Computed values

- electron-impact cracking of MgClI gas to MgI⁺ + Cl + 2e⁻: PBE0-D3(BJ)//ωB97X-D3(BJ) (remark: not checked against measurements) thermochemical threshold at 0 K 12.09 eV
- gas-phase dissociative electron attachment e⁻ + Ir(acac)(cod) → Ir(cod)⁻ + acac, acac: acetylacetonato, cod: 1,5-cyclooctadiene: r2SCAN-D4//ωB97X-D3(BJ) (remark: not checked against measurements) thermochemical threshold at 0 K 4.60 eV
- gas-phase dissociative electron attachment e⁻ + C6H6 → Ph + H⁻, parent molecule: benzene: PBE0-D3(BJ)//ωB97X-D3(BJ) (remark: not checked against measurements) thermochemical threshold at 0 K 4.07 eV
- gas-phase ion-pair formation e⁻ + SiMe2F2 → SiMe2F⁺ + F⁻ + e⁻: r2SCAN-D4//ωB97X-D3(BJ) (remark: not checked against measurements) thermochemical threshold at 0 K 10.42 eV
- gas-phase dissociative ionization e⁻ + InCpCl2 → InCpCl⁺ (rearranged) + Cl + 2 e⁻: ωB97M-V//ωB97X-D3(BJ) (remark: not checked against measurements) thermochemical threshold at 0 K 10.44 eV
- gas-phase dissociative electron attachment e⁻ + Ni(CO)2(PMe3) → Ni(CO)2⁻ + PMe3: ωB97M-V//ωB97X-D3(BJ) (remark: not checked against measurements; the double hybrid and the other functionals disagree) thermochemical threshold at 0 K 1.01 eV
- NO⁻ formation from gaseous Co(CO)2(NO)(NH3) by electron-induced ion-pair dissociation, leaving Co(CO)2(NH3)⁺: B2GP-PLYP-D3(BJ)//ωB97X-D3(BJ) (remark: not checked against measurements) thermochemical threshold at 0 K 7.44 eV
- F⁻ production by DEA to gas-phase SeF2 with SeF as the neutral fragment: r2SCAN-D4//ωB97X-D3(BJ) (remark: not checked against measurements) thermochemical threshold at 0 K 0.28 eV
- gas-phase dissociative ionization e⁻ + AlCpH2 → AlCpH + H⁺ + 2 e⁻: PBE0-D3(BJ)//ωB97X-D3(BJ) (remark: not checked against measurements) thermochemical threshold at 0 K 16.78 eV
- gas-phase ion-pair formation e⁻ + AsH2(SiMe3) → AsH(SiMe3)⁺ (rearranged) + H⁻ + e⁻: CCSD(T)//ωB97X-D3(BJ) (remark: not checked against measurements) thermochemical threshold at 0 K 9.89 eV
- gas-phase dissociative electron attachment e⁻ + HfCl3(StBu) → HfCl3⁻ + StBu: ωB97M-V//ωB97X-D3(BJ) (remark: not checked against measurements) thermochemical threshold at 0 K 2.62 eV
- gas-phase dissociative ionization e⁻ + AlH2(OtBu) → AlH(OtBu) + H⁺ + 2 e⁻: B2GP-PLYP-D3(BJ)//ωB97X-D3(BJ) (remark: not checked against measurements) thermochemical threshold at 0 K 17.07 eV
- gas-phase dissociative ionization e⁻ + AlH2(OEt) → AlH(OEt) + H⁺ + 2 e⁻: r2SCAN-D4//ωB97X-D3(BJ) (remark: not checked against measurements) thermochemical threshold at 0 K 17.01 eV
- the gas-phase dissociative electron attachment e⁻ + RhFCl2 → RhFCl⁻ + Cl: r2SCAN-D4//ωB97X-D3(BJ) (remark: not checked against measurements) thermochemical threshold at 0 K -0.31 eV
- dissociative ionization of gaseous Al(SiH3)Cl to AlCl⁺ + SiH3 + 2e⁻ by electron impact: PBE0-D3(BJ)//ωB97X-D3(BJ) (remark: not checked against measurements) thermochemical threshold at 0 K 10.29 eV
- electron-impact cracking of Ta(O)H2 gas to Ta(O)H⁺ + H + 2e⁻: PBE0-D3(BJ)//ωB97X-D3(BJ) (remark: not checked against measurements; a ground state's spin is unsure) thermochemical threshold at 0 K 10.96 eV
- gas-phase dissociative ionization e⁻ + GeMe3Et → GeMe3⁺ + C2H5 + 2 e⁻: PBE0-D3(BJ)//ωB97X-D3(BJ) (remark: not checked against measurements) thermochemical threshold at 0 K 9.42 eV
- the gas-phase ion-pair formation e⁻ + HCOOMe → CH2OCHO⁺ + H⁻ + e⁻, parent molecule: methyl formate: PBE0-D3(BJ)//ωB97X-D3(BJ) (remark: not checked against measurements) thermochemical threshold at 0 K 11.46 eV
- gas-phase ion-pair formation e⁻ + SnMe3(dmae) → SnMe2(dmae)⁺ + CH3⁻ + e⁻, dmae: 2-dimethylaminoethoxo: ωB97M-V//ωB97X-D3(BJ) (remark: not checked against measurements) thermochemical threshold at 0 K 7.71 eV
- gas-phase dissociative electron attachment e⁻ + Si(NH2)(NMe2)3 → Si(NH2)(NMe2)2 + NMe2⁻: r2SCAN-D4//ωB97X-D3(BJ) (remark: not checked against measurements) thermochemical threshold at 0 K 3.43 eV
- the gas-phase dissociative ionization e⁻ + CdBr2 → CdBr⁺ + Br + 2 e⁻: CCSD(T)//ωB97X-D3(BJ) (remark: not checked against measurements) thermochemical threshold at 0 K 11.84 eV
- ionizing electron–SnCl(OH) collision producing SnCl + OH⁺ + 2e in the gas phase: PBE0-D3(BJ)//ωB97X-D3(BJ) (remark: not checked against measurements) thermochemical threshold at 0 K 16.84 eV
- ionizing electron–Mo(C2H4)(CO)4 collision producing Mo(CO)4 + C2H4⁺ + 2e in the gas phase: r2SCAN-D4//ωB97X-D3(BJ) (remark: not checked against measurements) thermochemical threshold at 0 K 11.50 eV
- electron-attachment-induced fragmentation of vapor-phase Si(SiH3)Cl into Si(SiH3)⁻ and neutral Cl: CCSD(T)//ωB97X-D3(BJ) (remark: not checked against measurements) thermochemical threshold at 0 K 2.51 eV
- I⁻ production by DEA to gas-phase TeI2 with TeI as the neutral fragment: r2SCAN-D4//ωB97X-D3(BJ) (remark: not checked against measurements) thermochemical threshold at 0 K -1.50 eV
- electron-impact cracking of TiF4(CO) gas to TiF3(CO)⁺ + F + 2e⁻: r2SCAN-D4//ωB97X-D3(BJ) (remark: not checked against measurements) thermochemical threshold at 0 K 13.69 eV
- gas-phase dissociative electron attachment e⁻ + Ge(SiMe3)Cl3 → Ge(SiMe3)Cl2 + Cl⁻: r2SCAN-D4//ωB97X-D3(BJ) (remark: not checked against measurements) thermochemical threshold at 0 K 0.28 eV
- gas-phase dissociative ionization e⁻ + n-C3F7OCF=CF2 → n-C3F7 + CF2CFO⁺ + 2 e⁻, parent molecule: perfluoro(propyl vinyl ether): r2SCAN-D4//ωB97X-D3(BJ) thermochemical threshold at 0 K 11.45 eV
- the gas-phase dissociative ionization e⁻ + Ir(MeCp)(C4H6) → Ir(MeCp) + 1,3-C4H6⁺ + 2 e⁻, ligand: butadiene: r2SCAN-D4//ωB97X-D3(BJ) (remark: not checked against measurements) thermochemical threshold at 0 K 13.34 eV
- gas-phase electron-impact dissociative ionization InF2 + e⁻ → F⁺ + InF + 2e⁻: B2GP-PLYP-D3(BJ)//ωB97X-D3(BJ) (remark: not checked against measurements) thermochemical threshold at 0 K 19.83 eV
- gas-phase dissociative electron attachment e⁻ + Cu(acac)(NH3) → Cu(NH3) + acac⁻, acac: acetylacetonato: PBE0-D3(BJ)//ωB97X-D3(BJ) (remark: not checked against measurements) thermochemical threshold at 0 K 1.22 eV
- the gas-phase dissociative ionization e⁻ + Mo(NtBu)2Br2 → Mo(NtBu)Br2 + NtBu⁺ (rearranged) + 2 e⁻: ωB97M-V//ωB97X-D3(BJ) (remark: not checked against measurements; the double hybrid and the other functionals disagree) thermochemical threshold at 0 K 10.19 eV